Compound & Symmetry & Case & Functional & Result \\
\hline
orthorhombic ScTiB₄ & Pmma, #51 & spin-orbit: if heavy & phonons alone in r2SCAN, at 300 K & resistivity due to phonon scattering at 300 K, calculated with the r2SCAN functional and any correction for spin-orbit interaction 9.42 micro-ohm cm; electron mean free path λ at 300 K (r2SCAN, with any SOC correction) 16.1 nm \\
orthorhombic Hf₃GaN & Cmcm, #63 & spin-orbit: if heavy & the Boltzmann equation for a metal (on r2SCAN's electron-phonon coupling, with PBEsol's spin-orbit correction) & resistivity due to phonon scattering at 300 K, calculated with the r2SCAN functional and any correction for spin-orbit interaction 32.69 micro-ohm cm; electrical resistivity due to phonon scattering at 300 K in the direction of highest conductivity (r²SCAN plus any spin-orbit coupling correction) 16.93 micro-ohm cm; r2SCAN electrical resistivity anisotropy ratio (max/min, including any SOC correction) 5.36; electron mean free path λ at 300 K (r2SCAN, with any SOC correction) 4.8 nm; r2SCAN Drude scattering time τ of electrons at 300 K, including any SOC correction 9.3 fs; electrical resistivity of a square nanowire 8 nm wide at 300 K (r2SCAN, with any SOC correction) 22.9 micro-ohm cm \\
L10 PdZn & - & spin-orbit: if heavy & phonons alone in r2SCAN, at 300 K & resistivity due to phonon scattering at 300 K, calculated with the r2SCAN functional and any correction for spin-orbit interaction 3.89 micro-ohm cm; electron mean free path λ at 300 K (r2SCAN, with any SOC correction) 30.9 nm \\
Y3Ga2Ge2 & Immm & spin-orbit: if heavy & phonons alone in r2SCAN, at 300 K & resistivity due to phonon scattering at 300 K, calculated with the r2SCAN functional and any correction for spin-orbit interaction 48.60 micro-ohm cm; electron mean free path λ at 300 K (r2SCAN, with any SOC correction) 4.2 nm \\
CrB-type ScSi & Cmcm & spin-orbit: if heavy & phonons alone in r2SCAN, at 300 K & resistivity due to phonon scattering at 300 K, calculated with the r2SCAN functional and any correction for spin-orbit interaction 17.71 micro-ohm cm; electron mean free path λ at 300 K (r2SCAN, with any SOC correction) 9.3 nm \\
trigonal Lu₂HfN₃ & P3̄m1, #164 & spin-orbit: if heavy & the Boltzmann equation for a metal (on r2SCAN's electron-phonon coupling, with PBEsol's spin-orbit correction) & resistivity due to phonon scattering at 300 K, calculated with the r2SCAN functional and any correction for spin-orbit interaction 16.26 micro-ohm cm; intrinsic (phonon-limited) resistivity along the easy transport direction at 300 K 14.30 micro-ohm cm; maximum-to-minimum directional resistivity ratio 1.56; electron mean free path λ at 300 K (r2SCAN, with any SOC correction) 10.5 nm; r2SCAN Drude scattering time τ of electrons at 300 K, including any SOC correction 11.1 fs; electrical resistivity of a square nanowire 8 nm wide at 300 K (r2SCAN, with any SOC correction) 31.8 micro-ohm cm \\
tetragonal ScGeO & P4/nmm, #129 & spin-orbit: if heavy & phonons alone in r2SCAN, at 300 K & resistivity due to phonon scattering at 300 K, calculated with the r2SCAN functional and any correction for spin-orbit interaction 12.48 micro-ohm cm; electron mean free path λ at 300 K (r2SCAN, with any SOC correction) 11.4 nm \\
rhombohedral Pd₂TeSe₂ & R3̄m, #166 & spin-orbit: if heavy & the Boltzmann equation for a metal (on r2SCAN's electron-phonon coupling, with PBEsol's spin-orbit correction) & resistivity due to phonon scattering at 300 K, calculated with the r2SCAN functional and any correction for spin-orbit interaction 37.35 micro-ohm cm; electrical resistivity due to phonon scattering at 300 K in the direction of highest conductivity (r²SCAN plus any spin-orbit coupling correction) 29.83 micro-ohm cm; r2SCAN electrical resistivity anisotropy ratio (max/min, including any SOC correction) 2.52; electron mean free path λ at 300 K (r2SCAN, with any SOC correction) 5.7 nm; r2SCAN Drude scattering time τ of electrons at 300 K, including any SOC correction 9.4 fs; electrical resistivity of a square nanowire 8 nm wide at 300 K (r2SCAN, with any SOC correction) 46.9 micro-ohm cm \\
trigonal Mg₃InB₂ & P3m1, #156 & spin-orbit: if heavy & phonons alone in r2SCAN, at 300 K & resistivity due to phonon scattering at 300 K, calculated with the r2SCAN functional and any correction for spin-orbit interaction 9.76 micro-ohm cm; electron mean free path λ at 300 K (r2SCAN, with any SOC correction) 14.5 nm \\
tetragonal TiTa₅Re₄ & P4/mmm, #123 & spin-orbit: if heavy & the Boltzmann equation for a metal (on r2SCAN's electron-phonon coupling, with PBEsol's spin-orbit correction) & resistivity due to phonon scattering at 300 K, calculated with the r2SCAN functional and any correction for spin-orbit interaction 8.04 micro-ohm cm; intrinsic (phonon-limited) resistivity along the easy transport direction at 300 K 6.11 micro-ohm cm; maximum-to-minimum directional resistivity ratio 3.60; electron mean free path λ at 300 K (r2SCAN, with any SOC correction) 20.3 nm; r2SCAN Drude scattering time τ of electrons at 300 K, including any SOC correction 28.3 fs; electrical resistivity of a square nanowire 8 nm wide at 300 K (r2SCAN, with any SOC correction) 20.0 micro-ohm cm \\
orthorhombic LuYPd₄Ag₄ & Amm2, #38 & spin-orbit: if heavy & the Boltzmann equation for a metal (on r2SCAN's electron-phonon coupling, with PBEsol's spin-orbit correction) & resistivity due to phonon scattering at 300 K, calculated with the r2SCAN functional and any correction for spin-orbit interaction 7.64 micro-ohm cm; intrinsic (phonon-limited) resistivity along the easy transport direction at 300 K 5.10 micro-ohm cm; maximum-to-minimum directional resistivity ratio 2.54; electron mean free path λ at 300 K (r2SCAN, with any SOC correction) 42.6 nm; r2SCAN Drude scattering time τ of electrons at 300 K, including any SOC correction 49.1 fs; electrical resistivity of a square nanowire 8 nm wide at 300 K (r2SCAN, with any SOC correction) 17.3 micro-ohm cm \\
Zr2WN2 & P4/nmm & spin-orbit: if heavy & the Boltzmann equation for a metal (on r2SCAN's electron-phonon coupling, with PBEsol's spin-orbit correction) & resistivity due to phonon scattering at 300 K, calculated with the r2SCAN functional and any correction for spin-orbit interaction 15.24 micro-ohm cm; intrinsic (phonon-limited) resistivity along the easy transport direction at 300 K 10.57 micro-ohm cm; maximum-to-minimum directional resistivity ratio 12.29; electron mean free path λ at 300 K (r2SCAN, with any SOC correction) 11.8 nm; r2SCAN Drude scattering time τ of electrons at 300 K, including any SOC correction 11.3 fs; electrical resistivity of a square nanowire 8 nm wide at 300 K (r2SCAN, with any SOC correction) 25.2 micro-ohm cm \\
hexagonal ScTi₂B₂N₂ & P6₃/mmc, #194 & spin-orbit: if heavy & phonons alone in r2SCAN, at 300 K & resistivity due to phonon scattering at 300 K, calculated with the r2SCAN functional and any correction for spin-orbit interaction 33.73 micro-ohm cm; electron mean free path λ at 300 K (r2SCAN, with any SOC correction) 5.1 nm \\